DFT results

Q: What does r2SCAN meta-GGA give for YCo2NiB (space group P4/mmm) (on the lattice of YRh2NiB)?
A: The magnetization M is 0.58 Bohr magnetons per atom.

Task: estimate the PBEsol+DMFT result for InTi2N (space group R3m) (keeping the Hf2InN lattice).
Answer: computed Eg 0.00 eV
In experiments on unstrained InTi2N (Cr2AlC type, P63/mmc), the band gap is 0 eV (a metal, no gap).

Task: estimate the DFT-LDA result for Ni2PdPtSi2 (space group P4mm) (uniaxial [001] strain of -0.8%).
Answer: average DOS within approximately ±0.2 eV of the Fermi level 0.142 states/eV per atom, E_strain 0.644 meV/atom and axial stress under uniaxial loading (tensile positive) -2.223 GPa

Task: estimate the DFT (PBEsol) result for PdLaGeC (space group P4/nmm).
Answer: incompressibility 120 GPa

Task: estimate the DFT (PBEsol) result for NbZr5N6 (space group P-6m2).
Answer: computed Eg 0.00 eV

Q: What does DFT-LDA give for NbVPt2 (space group P4/mmm)?
A: The V/N is 14.6 A^3/atom.

Q: What does PET-OMat-S (machine-learned potential) give for Na5RbP2 (space group P3m1)?
A: The enthalpy of formation is -0.30 eV per atom.

Q: What does HSE06 hybrid DFT give for Li2CsSb (space group Amm2)?
A: The computed Eg (direct) is 1.247 eV.

Q: What does r2SCAN meta-GGA give for Pd2Nb (space group Cmcm)?
A: The V/N is 15.7 A^3/atom.

Task: estimate the DFT (PBEsol) result for SbAs3N4O4 (space group P1).
Answer: enthalpy of formation -0.14 eV per atom

Task: estimate the DFT (PBEsol) result for Cd2Mg4TeSe5 (space group P1).
Answer: total (electronic + ionic) dielectric constant 8.5

Task: estimate the DFT (PBEsol) result for Cd2Zr3O8 (space group C2/m).
Answer: θD^el 347.0 K

Q: What does r2SCAN meta-GGA give for Mg3Pb2HgS6 (space group P3m1) (remark: doubtful)?
A: The hole conductivity effective mass (directional harmonic mean) is 1.010 mₑ.

Q: What does HSE12s+SOC give for PdLaGeO (space group P4/nmm)?
A: The average DOS within approximately ±0.2 eV of the Fermi level is 0.210 states/eV per atom.

Task: estimate the WC result for BiGaTe2 (space group R-3m).
Answer: V/N 30.3 A^3/atom

Q: What does r2SCAN+rVV10 give for TiZrC (space group Pmmn)?
A: The average DOS within approximately ±0.2 eV of the Fermi level is 0.657 states/eV per atom.

Task: estimate the r2SCAN+D3(BJ)-ATM result for cubic BaZrO3 (space group Pm-3m).
Answer: computed Eg (direct) 3.968 eV
As measured, it has a smallest direct gap of 5.3 eV (cubic perovskite, Γ-Γ).

Q: What does vdW-DF3-opt1 give for AlSiCN (space group P3m1) (-3% biaxial strain in the (11-20) plane)?
A: The E_strain is 28.37 meV/atom and the average of the two in-plane principal stresses (tension taken as positive) is -14.48 GPa.

Task: estimate the DFT (PBEsol) result for SnHf2N (space group R-3m).
Answer: min. optical phonon freq. at Γ (imag. as negative) 79.16 cm-1

Q: What does vdW-DF3-opt1 give for YScIn2N4 (space group P4mm) (+2% biaxial strain in the (001) plane, other dimensions held)?
A: The E_strain is 11.26 meV/atom and the average of the two in-plane principal stresses (tension taken as positive) is 6.955 GPa.

Q: What does DFT-LDA give for A15 AlV3 (uniaxial [110] strain of +0.75%)?
A: The magnetization M is 0.00 Bohr magnetons per atom.

Q: What does r2SCAN meta-GGA give for ZrSe (space group P-6m2) (keeping the ZrTe lattice)?
A: The min. optical phonon freq. at Γ (imag. as negative) is 124.1 cm-1.

Task: estimate the HSE06 hybrid DFT result for Y2GaInN4 (space group R3m) (uniaxial [11-20] strain of +1.2%).
Answer: computed Eg 1.67 eV

Q: What does PBEsol+SOC give for AlPbAgTe3 (space group Cm)?
A: The electron band mass is 0.25 mₑ.